Simulation summary

Crystal, Case, Method, Remark, "Transition-state energy for polarization switching, relative to the initial polar state [meV per formula unit]", "Energy offset of the reversed-polarization state from the starting state, without dopant migration [meV per formula unit]", Spontaneous polarization P_s (half the switched charge along c) [μC cm⁻²]
"Hf0.5Zr0.5O2:(Y,H) in the polar Pca2₁ phase, 3.12% cation-site Y and 1.56% anion-site H", "cell relaxed to zero stress, single Zr16Hf15YO63H SQS, all units switched together through Pbcm, oxygen penetrating the cation planes", LDA, not checked against measurements, 142.6, 0.6, 66.4